{"compound": "saddle point for the gas-phase MoO2Br2 + In(CH3)3 → MoO2(CH3)Br + In(CH3)2Br ligand-exchange reaction", "system": "singlet path", "method": "ωB97X-D3(BJ)", "breaking Mo–Br bond length [Å]": 2.40, "Mayer bond order of the breaking Mo–Br bond": 1.07, "breaking In–C bond length [Å]": 2.21, "Mayer bond order of the breaking In–C bond": 0.79, "incipient Mo–C bond distance [Å]": 3.02, "Mayer bond order of the developing molybdenum–carbon bond": 0.25}